cerium cobalt boride (CeCo3B2) [P6/mmm, No. 191], Ni incorporated on the Co sublattice, 1 in 18 by TASK -> density of states within about 0.4 eV of the Fermi level 0.625 states/eV per atom
Hf-Ir-Sn compound HfIrSn [Pnma, No. 62] by r²SCAN -> density of states within about 0.4 eV of the Fermi level 0.440 states/eV per atom
Ta-Nb-Ni-Al compound Ta2NbNi3Al6 [Cm, No. 8] by HSE06 -> density of states within about 0.4 eV of the Fermi level 0.456 states/eV per atom
Ca-La-Pt compound CaLa2Pt2 [P4/mbm, No. 127], neutral La vacancy, 30-atom cell by HSE06 -> density of states within about 0.4 eV of the Fermi level 0.587 states/eV per atom
Ta2Mo2S5Se3 [P3m1], Nb substituting for Ta (next to 3 S and 3 Se), 1 in 6 by optB88-vdW -> density of states within about 0.4 eV of the Fermi level 0.377 states/eV per atom
Al2 As2 In3 N3 [Cm, No. 8], neutral N vacancy (site 2 of 3), 30-atom cell by PBEsol -> density of states within about 0.4 eV of the Fermi level 0.204 states/eV per atom
Mo-Cu compound MoCu5 [P4/mmm, No. 123], Au incorporated on the Cu sublattice (site 2 of 3), 1 in 45 by HISS (remark: doubtful) -> density of states within about 0.4 eV of the Fermi level 0.374 states/eV per atom
zirconium arsenide (Zr4As3) [I-43d, No. 220] by PBEsol -> density of states within about 0.4 eV of the Fermi level 0.620 states/eV per atom
hafnium rhodium antimonide (HfRh6Sb) [P4/mmm, No. 123] by HSE06 -> density of states within about 0.4 eV of the Fermi level 0.446 states/eV per atom
La2Ir5Ni5 [Pmmm], Co substituting for Ir (next to 4 Ir and 4 Ni), 1 in 10 by HSE03 -> density of states within about 0.4 eV of the Fermi level 0.629 states/eV per atom
Cu2 Hg1 S2 Sn1 Te2 [Fmm2, No. 42], Zn incorporated on the Hg sublattice, 1 in 4 by r²SCAN -> density of states within about 0.4 eV of the Fermi level 0.145 states/eV per atom
Zr-Ti-Pd-In compound ZrTiPdIn [P4mm, No. 99], neutral Zr antisite on the In site, 32-atom cell by MVS -> density of states within about 0.4 eV of the Fermi level 1.027 states/eV per atom